First-principles data

crystal & theory & shortest distance between titanium and a neighbouring atom [Å] \\
\hline
TiO2-B & DFT-r2SCAN & 1.770 \\